First-principles data

elementary step CH3CH(CH3)OH* → CH3CH(CH3)O* + H* on (CH3)3CN-covered Mo(110) with 2.9 preadsorbed (CH3)3CN per nm², cell cross-section 1.75 nm^2; r2SCAN+rVV10//rev-vdW-DF2 (remark: the same calculation in rev-vdW-DF2 missed its lab check on clean surfaces' barriers; any barrier to entering the layer is left out); ETS relative to the gas-phase reactant: -0.43 eV
IrCl(CO)3* → IrCl(CO)2* + CO* on Ir(111) precovered with 21.3 B atoms/nm², cell cross-section 1.03 nm^2; rev-vdW-DF2 (remark: this method missed its lab check on clean surfaces' barriers; the barrier may be too high, as the path starts above the reactants' lowest state; the search may have missed a lower arrangement of the layer); ETS relative to the gas-phase reactant: -1.38 eV; change in transition-state energy from the clean surface, with both energies relative to the gas: 1.93 eV
the reaction RhCl(CO)2* → RhCl(CO)* + CO* on Rh(211) precovered with 5.6 Cl per nm², 1.07 nm² cell; RPBE//rev-vdW-DF2 (remark: the layer rearranges into a higher form than its reference, and a lower one may exist; any barrier to entering the layer is left out); ETS relative to the gas-phase reactant: -0.37 eV
dissociation of adsorbed (CH3)2NNH2 into adsorbed CH3N(CH2)NH2 and H on Ru(0001) with 1.3 preadsorbed ethylbenzene molecules per nm², 1.59 nm² cell, PhEt: ethylbenzene; optB88-vdW//rev-vdW-DF2 (remark: the same calculation in rev-vdW-DF2 missed its lab check on clean surfaces' barriers; any barrier to entering the layer is left out); ETS relative to the gas-phase reactant: -0.63 eV
reaction Co(EtCp)2* → Co(cyclo[C(CHCH3)CHCHCHCH])(EtCp)* + H* on Si-terminated CoSi2(111) precovered with 8.1 H per nm², cell cross-section 1.49 nm^2; rev-vdW-DF2 (remark: this method missed its lab check on clean surfaces' barriers; the layer has a lower arrangement that the search missed; any barrier to entering the layer is left out); ETS relative to the gas-phase reactant: -0.21 eV